Crystal	Symmetry	Method	K_0 [GPa]
Ba4 Np1 S6	R-3c	r²SCAN+rVV10	47
Al1 Mn3 V2	Cmmm	r2SCAN	102
Hf2 Ni1 Si1	P2_1/m	r2SCAN	158
Ca3 Ga2	C2/c	r2SCAN	36
Cr2 In1 S4	Fd-3m	r2SCAN	83
Mn1 Na6 S4	P6_3mc	r2SCAN	33
ScVO3	Pnma	r²SCAN+U	202
Ag2 O11 Te4	P-1	r2SCAN	92